Relaxed structures from a DFT study of these cases:
- the Al-Ti pair (Al on Ru's site and Ti on Ru's site) in Ru (P63/mmc); 96-site supercell
- Al on Ru's site in Ru (P63/mmc); 96-site supercell
- Ti on Ru's site in Ru (P63/mmc); 96-site supercell

They can include metastable forms, forms that only their symmetry keeps from distorting, and reference structures, such as a clean host or a free molecule. Many lattices were held, and may come from another functional. Learned potentials proposed many of the starting structures, and made any amorphous part.

A supercell with Al in place of Ru and Ti in place of Ru (1 Al, 94 Ru and 1 Ti atoms), relaxed in r2SCAN:
96
Lattice="10.8325 0 0 -5.4162 9.3812 0 0 0 12.8055" pbc="T T T"
Al -0.04 1.586 1.113
Ru 2.719 1.574 1.08
Ru 5.412 1.56 1.068
Ru 8.1 1.572 1.071
Ru -1.374 3.926 1.071
Ru 1.372 3.92 1.066
Ru 4.058 3.905 1.071
Ru 6.774 3.907 1.066
Ru 0 6.25 1.069
Ru -2.707 6.259 1.068
Ru 2.705 6.256 1.065
Ru 5.417 6.26 1.071
Ru -4.065 8.585 1.08
Ru -1.366 8.607 1.066
Ru 1.358 8.602 1.069
Ru 4.062 8.578 1.066
Ru 1.358 0.78 3.234
Ru 4.067 0.777 3.212
Ru 6.769 0.782 3.207
Ru 9.472 0.772 3.234
Ru 0.005 3.137 3.234
Ru 2.704 3.131 3.202
Ru 5.418 3.126 3.202
Ru 8.124 3.127 3.197
Ru -1.355 5.473 3.207
Ru 1.356 5.47 3.202
Ru 4.061 5.473 3.205
Ru 6.772 5.471 3.202
Ru -2.702 7.816 3.212
Ru 0 7.818 3.198
Ru 2.711 7.817 3.202
Ru 5.411 7.819 3.202
Ru 0.002 1.562 5.325
Ru 2.712 1.569 5.342
Ru 5.42 1.565 5.337
Ru 8.116 1.566 5.34
Ru -1.36 3.915 5.34
Ru 1.359 3.914 5.347
Ru 4.064 3.91 5.33
Ru 6.774 3.907 5.333
Ru -2.707 6.25 5.337
Ru 0 6.255 5.334
Ru 2.707 6.255 5.338
Ru 5.416 6.252 5.33
Ru -4.065 8.594 5.342
Ru -1.355 8.6 5.33
Ru 1.354 8.599 5.334
Ru 4.06 8.593 5.347
Ru 1.354 0.782 7.483
Ru 4.066 0.777 7.462
Ru 6.768 0.78 7.469
Ru 9.475 0.771 7.458
Ru 0.007 3.135 7.458
Ru 2.705 3.133 7.454
Ru 5.418 3.128 7.468
Ru 8.125 3.127 7.473
Ru -1.354 5.475 7.469
Ru 1.354 5.474 7.474
Ru 4.061 5.473 7.466
Ru 6.77 5.47 7.468
Ru -2.702 7.817 7.462
Ru -0.001 7.818 7.471
Ru 2.707 7.817 7.474
Ru 5.409 7.817 7.454
Ru -0.009 1.569 9.575
Ru 2.716 1.572 9.591
Ru 5.417 1.563 9.595
Ru 8.12 1.564 9.593
Ru -1.357 3.912 9.593
Ru 1.355 3.904 9.612
Ru 4.059 3.909 9.598
Ru 6.773 3.907 9.606
Ru -2.707 6.254 9.595
Ru -0.002 6.254 9.608
Ru 2.709 6.254 9.602
Ru 5.415 6.257 9.598
Ru -4.065 8.588 9.591
Ru -1.359 8.602 9.61
Ru 1.353 8.601 9.608
Ru 4.067 8.601 9.612
Ti 1.387 0.763 11.696
Ru 4.086 0.776 11.735
Ru 6.774 0.785 11.738
Ru 9.473 0.777 11.718
Ru 0.002 3.134 11.718
Ru 5.413 3.125 11.735
Ru 8.132 3.122 11.738
Ru 2.716 3.156 11.737
Ru -1.355 5.467 11.738
Ru 1.354 5.468 11.736
Ru 4.067 5.469 11.739
Ru 6.77 5.476 11.735
Ru -2.691 7.8 11.735
Ru -0.004 7.82 11.74
Ru 2.712 7.82 11.736
Ru 5.396 7.796 11.737

A supercell with Al in place of Ru and Ti in place of Ru (1 Al, 94 Ru and 1 Ti atoms), relaxed in r2SCAN:
96
Lattice="10.8325 0 0 -5.4162 9.3812 0 0 0 12.8055" pbc="T T T"
Al 0.019 1.625 1.067
Ru 2.725 1.569 1.067
Ru 5.421 1.556 1.067
Ru 8.109 1.581 1.067
Ru -1.376 3.928 1.067
Ru 1.368 3.924 1.067
Ru 4.056 3.91 1.067
Ru 6.774 3.911 1.067
Ru 2.698 6.217 1.067
Ru 5.415 6.237 1.067
Ru -2.708 6.261 1.067
Ru 0.004 6.251 1.067
Ru -4.029 8.578 1.067
Ru -1.358 8.596 1.067
Ru 1.331 8.604 1.067
Ti 4.035 8.592 1.067
Ru 1.345 0.775 3.22
Ru 4.064 0.782 3.204
Ru 6.778 0.782 3.198
Ru 9.473 0.796 3.238
Ru -0.001 3.133 3.232
Ru 2.706 3.125 3.199
Ru 5.417 3.126 3.204
Ru 8.123 3.125 3.202
Ru -1.356 5.473 3.205
Ru 1.357 5.47 3.209
Ru 4.061 5.476 3.199
Ru 6.769 5.473 3.208
Ru -2.71 7.817 3.209
Ru 0 7.818 3.207
Ru 2.702 7.809 3.21
Ru 5.424 7.815 3.216
Ru 0.009 1.565 5.337
Ru 2.712 1.564 5.335
Ru 5.418 1.564 5.337
Ru 8.116 1.565 5.347
Ru -1.358 3.914 5.344
Ru 1.358 3.912 5.343
Ru 4.059 3.908 5.333
Ru 6.772 3.906 5.337
Ru 2.711 6.249 5.345
Ru -2.708 6.254 5.339
Ru 0 6.255 5.335
Ru 5.414 6.251 5.339
Ru -4.056 8.6 5.344
Ru -1.354 8.601 5.337
Ru 1.352 8.605 5.342
Ru 4.061 8.594 5.325
Ru 1.353 0.779 7.47
Ru 4.064 0.784 7.47
Ru 6.77 0.782 7.47
Ru 9.481 0.779 7.47
Ru 0.001 3.132 7.47
Ru 2.707 3.125 7.47
Ru 5.415 3.127 7.47
Ru 8.125 3.131 7.47
Ru -1.355 5.476 7.47
Ru 1.354 5.472 7.47
Ru 4.063 5.473 7.47
Ru 6.772 5.47 7.47
Ru -2.703 7.815 7.47
Ru -0.002 7.818 7.47
Ru 2.71 7.817 7.47
Ru 5.418 7.822 7.47
Ru 0.009 1.565 9.603
Ru 2.712 1.564 9.604
Ru 5.418 1.564 9.603
Ru 8.116 1.565 9.593
Ru -1.358 3.914 9.596
Ru 1.358 3.912 9.596
Ru 4.059 3.908 9.607
Ru 6.772 3.906 9.603
Ru 2.711 6.249 9.595
Ru -2.708 6.254 9.601
Ru 0 6.255 9.605
Ru 5.414 6.251 9.6
Ru -4.056 8.6 9.595
Ru -1.354 8.601 9.603
Ru 1.352 8.605 9.598
Ru 4.061 8.594 9.614
Ru 1.345 0.775 11.72
Ru 4.064 0.782 11.736
Ru 6.778 0.782 11.742
Ru 9.473 0.796 11.702
Ru -0.001 3.133 11.708
Ru 2.706 3.125 11.74
Ru 5.417 3.126 11.736
Ru 8.123 3.125 11.738
Ru -1.356 5.473 11.735
Ru 1.357 5.47 11.731
Ru 4.061 5.476 11.74
Ru 6.769 5.473 11.732
Ru -2.71 7.817 11.73
Ru 0 7.818 11.733
Ru 2.702 7.809 11.73
Ru 5.424 7.815 11.724

A supercell with Al in place of Ru and Ti in place of Ru (1 Al, 94 Ru and 1 Ti atoms), relaxed in r2SCAN:
96
Lattice="10.8325 0 0 -5.4162 9.3812 0 0 0 12.8055" pbc="T T T"
Ru 8.097 1.559 1.046
Ru -1.364 3.935 1.046
Al -0.012 1.571 1.073
Ru 2.724 1.573 1.068
Ru 5.424 1.561 1.07
Ru 1.369 3.921 1.063
Ru 4.059 3.906 1.064
Ru 6.769 3.91 1.053
Ru -2.702 6.249 1.07
Ru 0 6.251 1.063
Ru 2.707 6.255 1.066
Ru 5.417 6.258 1.064
Ru -4.063 8.581 1.068
Ru -1.358 8.602 1.067
Ru 1.357 8.601 1.063
Ru 4.059 8.58 1.063
Ru 9.497 0.75 3.233
Ru 1.351 0.783 3.223
Ru 4.068 0.784 3.202
Ru 6.758 0.766 3.203
Ru 0.037 3.126 3.233
Ru 2.707 3.131 3.199
Ru 5.4 3.118 3.202
Ti 8.127 3.125 3.199
Ru -1.346 5.491 3.203
Ru 1.355 5.469 3.203
Ru 4.068 5.469 3.204
Ru 6.77 5.491 3.202
Ru -2.708 7.811 3.202
Ru 0.003 7.816 3.202
Ru 2.711 7.819 3.203
Ru 5.412 7.817 3.199
Ru -0.003 1.566 5.325
Ru 2.712 1.565 5.341
Ru 5.422 1.565 5.335
Ru 8.12 1.556 5.348
Ru -1.35 3.917 5.348
Ru 1.359 3.913 5.344
Ru 4.061 3.905 5.338
Ru 6.768 3.91 5.345
Ru -2.706 6.248 5.335
Ru 0.001 6.254 5.339
Ru 2.709 6.253 5.339
Ru 5.419 6.257 5.338
Ru -4.061 8.595 5.341
Ru -1.354 8.599 5.333
Ru 1.354 8.598 5.339
Ru 4.061 8.593 5.344
Ru 1.351 0.783 7.469
Ru 4.064 0.783 7.469
Ru 6.762 0.781 7.476
Ru 9.484 0.781 7.477
Ru 0.004 3.123 7.477
Ru 2.705 3.125 7.472
Ru 5.412 3.122 7.476
Ru 8.128 3.125 7.456
Ru -1.358 5.48 7.476
Ru 1.355 5.474 7.47
Ru 4.062 5.473 7.47
Ru 6.773 5.479 7.476
Ru -2.708 7.816 7.469
Ru -0.003 7.819 7.474
Ru 2.707 7.816 7.47
Ru 5.417 7.821 7.472
Ru -0.004 1.566 9.615
Ru 2.71 1.566 9.602
Ru 5.416 1.565 9.603
Ru 8.117 1.567 9.601
Ru -1.36 3.913 9.601
Ru 1.359 3.915 9.602
Ru 4.054 3.909 9.606
Ru 6.774 3.907 9.604
Ru -2.71 6.254 9.603
Ru 0 6.257 9.606
Ru 2.707 6.255 9.6
Ru 5.412 6.261 9.606
Ru -4.063 8.596 9.602
Ru -1.358 8.602 9.607
Ru 1.351 8.598 9.606
Ru 4.059 8.592 9.602
Ru 1.351 0.783 11.719
Ru 4.061 0.784 11.739
Ru 6.762 0.781 11.729
Ru 9.482 0.778 11.712
Ru 0.005 3.126 11.712
Ru 2.707 3.127 11.738
Ru 5.412 3.123 11.728
Ru -1.358 5.48 11.729
Ru 1.355 5.474 11.735
Ru 4.061 5.473 11.737
Ru 6.772 5.478 11.728
Ru -2.711 7.817 11.739
Ru -0.003 7.819 11.736
Ru 2.707 7.816 11.735
Ru 5.415 7.819 11.738
Ru 8.124 3.127 11.75

A supercell with Al in place of Ru and Ti in place of Ru (1 Al, 94 Ru and 1 Ti atoms), relaxed in r2SCAN:
96
Lattice="10.8325 0 0 -5.4162 9.3812 0 0 0 12.8055" pbc="T T T"
Al 0 1.564 1.078
Ru 2.729 1.576 1.058
Ru 5.416 1.561 1.064
Ru 8.104 1.576 1.058
Ru -1.375 3.921 1.058
Ru 1.375 3.921 1.058
Ru 4.057 3.906 1.068
Ru 6.776 3.906 1.068
Ru 0 6.25 1.067
Ru -2.706 6.255 1.064
Ru 2.706 6.255 1.064
Ru 5.416 6.26 1.068
Ru -4.062 8.575 1.058
Ru -1.358 8.602 1.067
Ru 1.358 8.602 1.067
Ru 4.062 8.575 1.058
Ru 1.371 0.772 3.216
Ru 4.062 0.783 3.198
Ru 6.77 0.783 3.198
Ru 9.462 0.772 3.216
Ru 0 3.147 3.216
Ru 2.699 3.122 3.203
Ru 5.416 3.126 3.202
Ru 8.133 3.122 3.203
Ru -1.355 5.472 3.198
Ru 1.355 5.472 3.198
Ru 4.061 5.473 3.202
Ru 6.771 5.473 3.202
Ru -2.709 7.817 3.198
Ru 0 7.818 3.201
Ru 2.709 7.817 3.198
Ru 5.416 7.828 3.203
Ti 0 1.564 5.312
Ru 2.733 1.57 5.341
Ru 5.416 1.56 5.339
Ru 8.1 1.57 5.341
Ru -1.372 3.927 5.341
Ru 1.372 3.927 5.341
Ru 4.055 3.905 5.334
Ru 6.777 3.905 5.334
Ru 0 6.249 5.332
Ru -2.705 6.256 5.339
Ru 2.705 6.256 5.339
Ru 5.416 6.262 5.334
Ru -4.055 8.575 5.341
Ru -1.358 8.602 5.332
Ru 1.358 8.602 5.332
Ru 4.055 8.575 5.341
Ru 1.362 0.777 7.488
Ru 4.063 0.782 7.474
Ru 6.77 0.782 7.474
Ru 9.47 0.777 7.488
Ru 0 3.136 7.488
Ru 2.702 3.123 7.468
Ru 5.416 3.126 7.469
Ru 8.131 3.123 7.468
Ru -1.354 5.473 7.474
Ru 1.354 5.473 7.474
Ru 4.062 5.473 7.469
Ru 6.771 5.473 7.469
Ru -2.708 7.817 7.474
Ru 0 7.818 7.471
Ru 2.708 7.817 7.474
Ru 5.416 7.825 7.468
Ru 0 1.564 9.599
Ru 2.718 1.57 9.608
Ru 5.416 1.565 9.604
Ru 8.114 1.57 9.608
Ru -1.365 3.914 9.608
Ru 1.365 3.914 9.608
Ru 4.059 3.907 9.604
Ru 6.774 3.907 9.604
Ru -2.709 6.253 9.604
Ru 0 6.256 9.608
Ru 2.709 6.253 9.604
Ru 5.416 6.258 9.604
Ru -4.063 8.587 9.608
Ru -1.353 8.599 9.608
Ru 1.353 8.599 9.608
Ru 4.063 8.587 9.608
Ru 1.355 0.781 11.711
Ru 4.065 0.781 11.736
Ru 6.767 0.781 11.736
Ru 9.477 0.781 11.711
Ru 0 3.129 11.711
Ru 2.707 3.127 11.74
Ru 5.416 3.127 11.738
Ru 8.125 3.127 11.74
Ru -1.355 5.475 11.736
Ru 1.355 5.475 11.736
Ru 4.062 5.472 11.738
Ru 6.77 5.472 11.738
Ru -2.706 7.815 11.736
Ru 0 7.818 11.739
Ru 2.706 7.815 11.736
Ru 5.416 7.819 11.74

A supercell with Al in place of Ru and Ti in place of Ru (1 Al, 94 Ru and 1 Ti atoms), relaxed in r2SCAN:
96
Lattice="10.8325 0 0 -5.4162 9.3812 0 0 0 12.8055" pbc="T T T"
Al -0.001 1.568 1.067
Ru 2.727 1.57 1.066
Ru 5.418 1.558 1.068
Ru 8.099 1.569 1.061
Ru -1.37 3.922 1.07
Ru 1.371 3.92 1.065
Ru 4.058 3.905 1.069
Ru 6.774 3.904 1.064
Ru -0.002 6.249 1.066
Ru 2.706 6.248 1.059
Ru -2.706 6.256 1.067
Ru 5.413 6.251 1.058
Ru -4.061 8.583 1.062
Ru -1.357 8.602 1.063
Ru 1.353 8.605 1.058
Ru 4.063 8.576 1.076
Ru 1.348 0.778 3.224
Ru 4.063 0.783 3.203
Ru 6.776 0.78 3.206
Ru 9.485 0.785 3.212
Ru 0.003 3.136 3.227
Ru 2.707 3.127 3.201
Ru 5.418 3.127 3.203
Ru 8.125 3.126 3.196
Ru -1.356 5.474 3.203
Ru 1.356 5.473 3.199
Ru 4.062 5.478 3.205
Ru 6.77 5.472 3.199
Ru -2.712 7.819 3.198
Ru -0.001 7.819 3.197
Ru 2.699 7.808 3.183
Ru 5.425 7.812 3.186
Ru 0.021 1.581 5.331
Ru 2.708 1.564 5.34
Ru 5.421 1.562 5.339
Ru 8.105 1.582 5.337
Ru -1.358 3.912 5.341
Ru 1.354 3.918 5.34
Ru 4.061 3.914 5.334
Ru 6.776 3.911 5.334
Ru 2.703 6.233 5.338
Ru 5.421 6.238 5.337
Ru -2.711 6.257 5.339
Ru 0.003 6.258 5.333
Ru -4.046 8.606 5.335
Ru -1.358 8.599 5.333
Ru 1.332 8.607 5.331
Ti 4.047 8.61 5.324
Ru 1.348 0.777 7.468
Ru 4.064 0.783 7.47
Ru 6.775 0.78 7.466
Ru 9.482 0.789 7.484
Ru 0.002 3.129 7.476
Ru 2.704 3.128 7.469
Ru 5.417 3.128 7.47
Ru 8.126 3.126 7.472
Ru -1.354 5.475 7.47
Ru 1.355 5.476 7.474
Ru 4.062 5.478 7.468
Ru 6.769 5.473 7.475
Ru -2.709 7.818 7.472
Ru 0 7.82 7.473
Ru 2.703 7.813 7.482
Ru 5.424 7.819 7.493
Ru 0.005 1.563 9.623
Ru 2.712 1.565 9.597
Ru 5.418 1.562 9.6
Ru 8.113 1.566 9.607
Ru -1.358 3.913 9.601
Ru 1.359 3.912 9.604
Ru 4.059 3.907 9.604
Ru 6.773 3.905 9.608
Ru 2.71 6.247 9.609
Ru 5.413 6.25 9.614
Ru -2.707 6.253 9.602
Ru -0.001 6.254 9.606
Ru -4.056 8.599 9.607
Ru -1.354 8.6 9.608
Ru 1.351 8.604 9.613
Ru 4.062 8.597 9.587
Ru 1.351 0.777 11.711
Ru 4.062 0.782 11.736
Ru 6.772 0.78 11.737
Ru 9.48 0.777 11.716
Ru 0.002 3.13 11.717
Ru 2.708 3.126 11.739
Ru 5.416 3.125 11.737
Ru 8.125 3.128 11.741
Ru -1.356 5.47 11.737
Ru 1.352 5.469 11.736
Ru 4.061 5.472 11.737
Ru 6.773 5.468 11.736
Ru -2.706 7.815 11.737
Ru -0.004 7.815 11.739
Ru 2.71 7.815 11.736
Ru 5.416 7.819 11.739
